Formula; System; Method; Distance between Co and its nearest neighbor Al in the +1 charge state [Å]; Distance between Co and its nearest neighbor As in the 0 charge state [Å]
luzonite Ga₃AlAs₄; cobalt interstitial, an ordered alloy; DFT-r2SCAN; 2.54; 2.39